We ran ωB97M-V/C-PCM//B3LYP-D4 with no outer waters on [Ga(H₂O)₆]³⁺ + C₇H₅N₂⁻ ⇌ [Ga(C₇H₆N₂)(OH)(H₂O)₄]²⁺ + H₂O in water (ligand, in any protonation state: benzimidazole) (remark: the same calculation in ωB97M-V/SMD missed its lab check) and found that its log10 of the stability constant at 25 °C is 33.7.